{"compound": "LaGa3", "space_group": "No. 12", "method": "DFT-r2SCAN", "a [Å]": 11.52, "length of lattice vector b [Å]": 4.275, "lattice parameter c [Å]": 7.294}
{"compound": "Ba4PtPdBr2", "space_group": "No. 10", "method": "DFT-r2SCAN", "a [Å]": 7.854, "length of lattice vector b [Å]": 4.532, "lattice parameter c [Å]": 8.649}
{"compound": "MnRu2As", "space_group": "Fm-3m", "system": "Fe substituting for Ru, 1 in 16", "method": "DFT-PBEsol", "a [Å]": 5.941, "average bond length at the dopant site (8 nearest neighbors) [Å]": 2.510, "relative variation of the volume per atom [%]": -0.865}
{"compound": "Ir3Cu2", "space_group": "No. 166", "system": "Fe replacing Ir (Fe_Ir) (next to 6 Cu and 6 Ir), 1 in every 21 substituted", "method": "DFT-PBEsol", "a [Å]": 2.667, "lattice parameter c [Å]": 31.93, "average bond length at the dopant site (12 nearest neighbors) [Å]": 2.620, "relative variation of the volume per atom [%]": -0.527}